Computed values

Ga segregated to the coincidence interface between Cu(111) and Ru(0001), substituting on the most compressed Cu site, one solute atom per 0.72 nm², matched at 13:12 surface cells, rotated by 16.1°, Ru strained by -2.7% and -2.7%; r²SCAN (remark: not checked against measurements; an idealized interface, with no sites tried inside the Ru); solute segregation energy, referenced to a substitutional site in bulk Cu (negative values favour segregation) 0.03 eV
Si dangling bond (backed by two Ge and one O) with added O near the interface of HfO2/SiO2 on Si0.75Ge0.25(001) strained to Si, 0.4 Å into the Si0.75Ge0.25 from interface 4, the lower (001) face of Si0.75Ge0.25 against SiO2; r²SCAN (remark: one site in one model; the site was built around H, so may be tight; a lower structure may be missing; the passivant also bonds to other atoms; includes a wider rearrangement of the stack; not checked against measurements); defect passivation energy with a reservoir of O$_2$ molecules and a mid-gap Fermi level in Si$_{0.75}$Ge$_{0.25}$ (negative for an exothermic reaction) -4.00 eV; passivation reaction energy (negative if exothermic) from H2O, releasing H2 (Fermi level at mid-gap of Si0.75Ge0.25) -1.52 eV
near-interfacial V_O in an amorphous SiO$_2$/InGaZnO$_4$ bilayer, both layers amorphous, 4.1 Å into the amorphous SiO2 from interface 1, at a site bonded to 2 Si; HSE (remark: one site in one model; one charge is only metastable; not converged with the cell's size; this method missed its lab check); +2/0 trap level above the valence band edge of amorphous SiO$_2$ 3.67 eV; E$_{CBM}$(a-SiO$_2$) − ε(+2/0) 3.80 eV; +1/0 trap level above the valence band edge of amorphous InGaZnO$_4$ 2.70 eV; E$_{CBM}$(a-InGaZnO$_4$) − ε(+1/0) -0.08 eV; +1/0 trap level above the valence band edge of amorphous SiO$_2$ 3.35 eV; E$_{CBM}$(a-SiO$_2$) − ε(+1/0) 4.12 eV
a-SiO$_2$ with an OH site density of 4.1 sites/nm², reaction O-[C3H9Si]* + MoF6 → O-MoF5* + [C3H9Si]F at a full inhibitor layer of (dimethylamino)trimethylsilane (bound by SiMe3(NMe2) + H* → SiC3H9* + C2H7N; 2.8 per nm²), less one molecule per cell,, 1.45 nm² cell; r2SCAN+rVV10 (remark: not checked against measurements; one patch of a glass that a learned potential made; the slab has a lower form); final-state energy with products adsorbed, relative to reactants at infinite separation -0.54 eV